Calculated properties

## rhombohedral ordered Cd$_{0.6}$Zn$_{0.4}$Te (space group R3m)
PET-OMat-S (machine-learned potential) results
remark: without LO-TO splitting
highest optical phonon frequency at Γ: 176 cm^-1

## trigonal CF$_2$N$_2$Sr$_2$ (space group P-3m1)
HSE06 results
calculated E$_{gap}$: 4.95 eV